{"formula": "Ga1 Hf3 Mn2 N1", "sg": "No. 74", "xc": "DFT (r2SCAN)", "volume [Å³/atom]": 15.3}